{"compound": "C8H10P2", "space_group": "#14", "method": "r2SCAN+D3(BJ)-ATM", "average volume per atom [A^3/atom]": 11.2}
{"compound": "AlSH", "space_group": "#187", "method": "PBEsol", "near-Fermi-level density of states (DOS, window half-width ≈ 0.2 eV) [states/eV per atom]": 0.163, "average electron speed at the Fermi level [10⁵ m/s]": 7.683}
{"compound": "IrWNb2O8", "space_group": "#44", "method": "MS1", "ΔE_f [eV/atom]": -1.98}
{"compound": "Pd2WSe6", "space_group": "#12", "method": "r2SCAN+rVV10", "average volume per atom [A^3/atom]": 20.9}
{"compound": "AlLa4SbSe2", "space_group": "#10", "method": "HSE06", "ΔE_f [eV/atom]": -1.53}
{"compound": "Ru6CoAg", "space_group": "Pm-3", "method": "r2SCAN", "near-Fermi-level density of states (DOS, window half-width ≈ 0.2 eV) [states/eV per atom]": 1.278, "near-E_F spin polarization [%]": 5.80, "largest on-site spin moment [μB]": 1.962}
{"compound": "Cu2ScO4", "space_group": "#88", "method": "HSE06", "average volume per atom [A^3/atom]": 9.9}
{"compound": "V", "space_group": "Im-3m", "system": "-2% biaxial strain in the (111) plane", "method": "HSE06", "near-Fermi-level density of states (DOS, window half-width ≈ 0.2 eV) [states/eV per atom]": 1.333, "average electron speed at the Fermi level [10⁵ m/s]": 4.919, "E_strained − E_unstrained [meV/atom]": -1.098, "mean in-plane stress σ_∥ (positive = tensile) [GPa]": 1.241}
{"compound": "Mn2AgSnS4", "space_group": "I-4", "method": "PBEsol", "average volume per atom [A^3/atom]": 21.8}
{"compound": "AlIn3GaN5", "space_group": "#44", "method": "PBEsol", "S-wave velocity of the polycrystalline material [km s⁻¹]": 3.316, "Debye temperature from elastic constants [K]": 463.5}
{"compound": "AcKCl4", "space_group": "#74", "method": "PBEsol", "harmonic mean of the directional hole effective masses [m_e]": 1.437, "ΔE relative to the P4/mmm configuration [meV/atom]": 13.76}
{"compound": "CdZn2Se3", "space_group": "#36", "method": "HSE06", "average volume per atom [A^3/atom]": 25.0}
{"compound": "NaAlW2O8", "space_group": "P-3m1", "system": "on the lattice of InAlW2O8", "method": "HSE06", "theoretical smallest valence-to-conduction band gap at the same k-point [eV]": 6.073, "median energy of optical transitions [eV]": 10.38}
{"compound": "Cu4IrTi", "space_group": "#216", "method": "PBEsol", "near-Fermi-level density of states (DOS, window half-width ≈ 0.2 eV) [states/eV per atom]": 0.786, "Voigt–Reuss–Hill shear modulus [GPa]": 73.46, "E_Hill [GPa]": 196.9, "single-crystal elastic constant C11 [GPa]": 326.9, "single-crystal elastic constant C12 [GPa]": 145.2, "single-crystal elastic constant C44 [GPa]": 63.69}
{"compound": "SnHgSe", "space_group": "#160", "method": "B1WC", "theoretical E_gap [eV]": 1.61}
{"compound": "Co2MnCrZr2", "space_group": "#63", "system": "+3% biaxial strain in the (100) plane, other dimensions held", "method": "PBEsol", "remark": "doubtful", "average nearest-neighbor distance ⟨d_NN⟩ [Å]": 2.591, "smallest first-neighbour distance of chromium [Å]": 2.447, "largest Cr–ligand distance in the first coordination shell [Å]": 2.502}